- α-cristobalite SiO<sub>2</sub>(101) with a single-silanol density of 4.9 nm⁻², band of the antisymmetric C-H stretch of CH3 bonded to C (2 modes per cell) at the reacting site before the step O-Ru(EtCp)* + N2H4 → O-Ru(NHNH2)* + EtCpH (earlier: Ru(EtCp)(dmpd) binds at O-H and loses dmpd as Hdmpd; dmpd = 2,4-dimethylpentadienyl), 1.6 nm² surface cell: r²SCAN+rVV10 (remark: not checked against measurements) I<sub>IR</sub> per cell (E ⊥ surface) 16 km/mol
- clean Si(001)-2×1, band of the bend of SiH bonded to C and two Si (mixed with the C-Si stretch of SiH bonded to C and two Cl; skeletal bend at C bonded to four Si; the higher in wavenumber of 2 such; one mode per cell) at the reacting site after the step SiH2Cl2(g) → SiHCl2* + H* (at the two atoms of one dimer (bare Si and bare C)), 2.4 nm² cell: PBEsol (remark: not checked against measurements; the product may have lower forms) I<sub>IR</sub> per cell (E ⊥ surface) 3.8 km/mol